Hf<sub>2</sub>FeP in No. 11; r2SCAN + SOC; anisotropy constant K 2.06 MJ/m³; magnetocrystalline anisotropy (MCA) 0.85 meV per magnetic atom
CoCrSe2 in Pmm2; r2SCAN + SOC; anisotropy constant K 0.28 MJ/m³; magnetocrystalline anisotropy (MCA) 0.072 meV per magnetic atom